Within r²SCAN, tetragonal AsSc4Te4 (I4/m, No. 87) is found to have a heat of formation of -1.40 eV atom⁻¹.
Within r²SCAN+SOC, monoclinic Si4Ta3Zr2 (P21/c, No. 14) (remark: doubtful: it includes the strain energy of another functional's geometry) is found to have a heat of formation of -0.87 eV atom⁻¹.
Within TM, tetragonal PdS8Ti4 (I-4m2, No. 119) (remark: doubtful: it includes the strain energy of another functional's geometry) is found to have a heat of formation of -1.26 eV atom⁻¹.
hexagonal GePt2Y (P63/mmc, No. 194) was studied in PBEsol, where its heat of formation equals -0.99 eV atom⁻¹.